Computed values

formula & system & method & remark & result \\
\hline
the aqueous cleavage of the Ge-Ge bond of Ge(GeH3)(OH)2-GeH3 (a cluster model of germanium) by F⁻ & 2 further explicit waters, etchant at 1 mol/L, associative path & ωB97M-V/SMD//B3LYP-D4 & this method missed its lab check; ωB97M-V's barriers for Ge and SiGe are far above those from measured etch rates & Gibbs energy barrier at 25 °C (largest rise from the reactants or any minimum reached first) 106.6 kJ/mol; log10 of the Eyring rate per bond in s⁻¹ (25 °C, 1 mol/L of etchant) -5.9; log10 of the second-order Eyring rate constant per bond in L mol⁻¹ s⁻¹ (25 °C, dilute limit) -5.9 \\
H$_{2}$F$_{3}$⁻-induced silicon–oxygen bond cleavage in Si(OH)$_{3}$–OB(OH)$_{3}$⁻ (a molecular model of borosilicate glass) in aqueous medium & associative pathway, 3 additional explicit waters, etchant concentration 1 mol/L & ωB97M-V/C-PCM//B3LYP-D4 & this method missed its lab check; continuum solvation is poor at so high a charge & Gibbs energy barrier at 25 °C (largest rise from the reactants or any minimum reached first) 45.7 kJ/mol; log10 of the Eyring rate per bond in s⁻¹ (25 °C, 1 mol/L of etchant) 4.8 \\